Computed values

When Ti2V3Mo4 (P-3m1) is calculated with r2SCAN meta-GGA, the number of 3d electrons per titanium atom in filled states is 2.9, the band center ε_3d − E_F of occupied Ti states is -1.58 eV, the number of 3d electrons per vanadium atom in filled states is 3.9, the band center ε_3d − E_F of occupied V states is -1.44 eV, the number of 4d electrons per molybdenum atom in filled states is 5.4 and the band center ε_4d − E_F of occupied Mo states is -2.02 eV.
We ran r2SCAN meta-GGA on Mo4GaAlC2 (P-6m2) and found that its number of 3p electrons per aluminum atom in filled states is 2.1, its band center ε_3p − E_F of occupied Al states is -3.72 eV, its number of 2p electrons per carbon atom in filled states is 3.1 and its band center ε_2p − E_F of occupied C states is -5.78 eV.
We ran r2SCAN meta-GGA on orthorhombic WPt2 (Cmcm, orthorhombic) and found that its number of 5d electrons per tungsten atom in filled states is 4.9, its band center ε_5d − E_F of occupied W states is -3.38 eV, its number of 5d electrons per platinum atom in filled states is 8.8 and its band center ε_5d − E_F of occupied Pt states is -4.26 eV.
When tetragonal Cd2PoSe (P-4m2, tetragonal) is calculated with r2SCAN+rVV10, the number of 4d electrons per cadmium atom in filled states is 10, the occupied Cd 4d band centre relative to the VBM is -8.42 eV, the number of 6p electrons per polonium atom in filled states is 5.0, the occupied Po 6p band centre relative to the VBM is -1.82 eV, the number of 4p electrons per selenium atom in filled states is 5.2 and the occupied Se 4p band centre relative to the VBM is -2.56 eV.
When tetragonal La12Ru3In2 (I4/mmm, tetragonal) is calculated with r2SCAN meta-GGA, the number of 5d electrons per lanthanum atom in filled states is 2.1, the band center ε_5d − E_F of occupied La states is -1.49 eV, the number of 4f electrons per lanthanum atom in filled states is 0.1, the band center ε_4f − E_F of occupied La states is -1.34 eV, the number of 4d electrons per ruthenium atom in filled states is 7.3 and the band center ε_4d − E_F of occupied Ru states is -2.11 eV.
We ran r2SCAN meta-GGA on orthorhombic EuRuB4 (Pbam, orthorhombic) and found that its number of 2p electrons per boron atom in filled states is 2.4 and its band center ε_2p − E_F of occupied B states is -4.13 eV.
We ran r2SCAN meta-GGA on hexagonal LaCdTl (P63/mmc, hexagonal) and found that its number of 6s electrons per thallium atom in filled states is 1.4, its band center ε_6s − E_F of occupied Tl states is -6.81 eV, its number of 6p electrons per thallium atom in filled states is 2.7 and its band center ε_6p − E_F of occupied Tl states is -1.70 eV.
We ran r2SCAN meta-GGA on hexagonal K3LaSi2O7 (P63/mmc, hexagonal) and found that its number of 3p electrons per potassium atom in filled states is 6.0, its occupied K 3p band centre relative to the VBM is -12.25 eV, its number of 5d electrons per lanthanum atom in filled states is 1.2, its occupied La 5d band centre relative to the VBM is -2.57 eV, its number of 4f electrons per lanthanum atom in filled states is 0.2 and its occupied La 4f band centre relative to the VBM is -1.64 eV.
When C3H8BrNPd (P21/c) is calculated with r2SCAN+rVV10, the number of 2p electrons per nitrogen atom in filled states is 4.3, the occupied N 2p band centre relative to the VBM is -5.78 eV, the number of 1s electrons per hydrogen atom in filled states is 0.6, the occupied H 1s band centre relative to the VBM is -5.97 eV, the number of 4d electrons per palladium atom in filled states is 8.9 and the occupied Pd 4d band centre relative to the VBM is -1.07 eV.
When monoclinic Fe4(PO4)3(OH)3 (C2/c, monoclinic) is calculated with r2SCAN+U, the number of 2p electrons per oxygen atom in filled states is 5.1 and the occupied O 2p band centre relative to the VBM is -3.07 eV.
When monoclinic KAcTe2O8 (C2/m, monoclinic) is calculated with r2SCAN meta-GGA, the number of 5s electrons per tellurium atom in filled states is 0.7, the occupied Te 5s band centre relative to the VBM is -9.25 eV, the number of 5p electrons per tellurium atom in filled states is 1.3, the occupied Te 5p band centre relative to the VBM is -5.11 eV, the number of 2p electrons per oxygen atom in filled states is 4.9 and the occupied O 2p band centre relative to the VBM is -2.16 eV.
We ran r2SCAN meta-GGA on HfZr2Ni3PdAs4 (Pm) and found that its number of 5d electrons per hafnium atom in filled states is 3.1, its band center ε_5d − E_F of occupied Hf states is -3.32 eV, its number of 4d electrons per zirconium atom in filled states is 3.2, its band center ε_4d − E_F of occupied Zr states is -3.06 eV, its number of 3d electrons per nickel atom in filled states is 8.9 and its band center ε_3d − E_F of occupied Ni states is -2.24 eV.
When C9H8MnO6 (P21) is calculated with r2SCAN+rVV10, the number of 2p electrons per oxygen atom in filled states is 4.7 and the occupied O 2p band centre relative to the VBM is -5.19 eV.
When orthorhombic YbNiGe (Pnma, orthorhombic) is calculated with r2SCAN meta-GGA, the number of 4s electrons per germanium atom in filled states is 1.2, the band center ε_4s − E_F of occupied Ge states is -8.92 eV, the number of 4p electrons per germanium atom in filled states is 3.0 and the band center ε_4p − E_F of occupied Ge states is -2.87 eV.
We ran r2SCAN+rVV10 on monoclinic La3SnO (C2/m, monoclinic) and found that its number of 5p electrons per tin atom in filled states is 3.0, its band center ε_5p − E_F of occupied Sn states is -1.68 eV, its number of 2p electrons per oxygen atom in filled states is 4.7 and its band center ε_2p − E_F of occupied O states is -5.33 eV.
We ran r2SCAN meta-GGA on monoclinic Mg2Ru3Ga5 (C2/c, monoclinic) and found that its number of 4d electrons per ruthenium atom in filled states is 7.6, its band center ε_4d − E_F of occupied Ru states is -2.23 eV, its number of 4s electrons per gallium atom in filled states is 1.1, its band center ε_4s − E_F of occupied Ga states is -6.92 eV, its number of 4p electrons per gallium atom in filled states is 2.2 and its band center ε_4p − E_F of occupied Ga states is -3.84 eV.